* rutile SnO2 (P42/mnm), Al on Sn's site next to a vacancy of O, in its lowest form at each charge: HSEsol (remark: its two charges lie on unlike sites or axes; one charge would lose its carrier to a band; not checked against measurements) transition level above valence band (+2/+1) -0.01 eV, pressure coefficient of the transition level's height above the valence band (+2/+1) -8 meV/GPa, pressure coefficient of the transition level's depth below the conduction band (+2/+1) 61 meV/GPa
* monoclinic ZrO₂ (P2₁/c), Os_Zr, total magnetic moment 0 μB for q = -2 and 1 μB for q = -3, metastable configuration at q = -2: HISS (remark: one charge is never the lowest (negative U); this method missed its lab check) transition level above valence band (-2/-3) 5.57 eV, transition level below conduction band (-2/-3) 0.56 eV